Computed values

| formula | space group | method | result |
|---|---|---|---|
| Au₂BiSb | Pmmn | r2SCAN+rVV10 | ε″ (interband, 0.5 eV) 97; ε″ (interband, 0.75 eV) 58; ε″ (interband, 1 eV) 30; ε″ (interband, 1.25 eV) 21; ε″ (interband, 1.5 eV) 18; ε″ (interband, 2 eV) 16 |
| NbCu2Zn | P4/mmm | DFT (r2SCAN) | bulk modulus 152 GPa |
| NbV₃(PO₄)₆ | P1 | hybrid DFT (HSE06) | max. abs. magnetic moment per V atom (within atomic spheres) 0.79 μ_B |
| Ca₃NbPd₁₂ | P4/mmm | DFT (r2SCAN) | reflection dip wavelength λ_dip 420 nm; dip reflectance 48 % |